Calculated properties

Crystal & Space group & Theory & Remark & Transverse speed of sound in a polycrystal [km/s] & Elastic Debye temperature [K] \\
\hline
orthorhombic Au4 Cr3 Pt1 & Cmmm & PET-OMat-S (machine-learned potential) & not the ground state & 1.758 & 230.2 \\